Calculated properties

compound  system  theory  remark  transition-state destabilization relative to the clean surface, both energies referenced to the gas (positive = less stable) [eV]
transfer of one hydrogen atom from H2O* to the surface, leaving OH*, on Ir(211) initially covered with 1.6 Cp rings/nm²  supercell area of 1.82 nm²  rev-vdW-DF2  this method missed its lab check on clean surfaces' barriers; the clean surface's cell may differ in width  0.03
reaction Rh(acac)(cod)* → Rh(cyclo[CH2CH2CHCHCH2CHCHCH])(acac)* + H* on Rh(211) precovered with 1.1 acac per nm²  1.78 nm² cell, acac: acetylacetonate, cod: 1,5-cyclooctadiene  RPBE//rev-vdW-DF2  the clean surface was searched harder than the layer  0.62
reaction Mo(CH2CHCH2)Cp(CO)2* + H* → MoCp(CO)2* + CH3CHCH2* on Mo(321) precovered with 10.8 H per nm²  supercell area of 1.67 nm²  r2SCAN+rVV10//rev-vdW-DF2  the same calculation in rev-vdW-DF2 missed its lab check on clean surfaces' barriers; the clean surface's value is doubtful; the barrier may be too low, as DFT didn't follow the whole path; the clean surface was searched harder than the layer; the clean surface's cell may differ in width; it binds differently on the clean surface  2.67
*(CH3)2NNH2 → *CH3N(CH2)NH2 + *H on NH*-precovered Ru(0001), 9.8 NH* nm⁻²  supercell area of 1.02 nm²  rev-vdW-DF2  this method missed its lab check on clean surfaces' barriers; the layer rearranges into a higher form than its reference, and a lower one may exist; it binds differently on the clean surface  1.64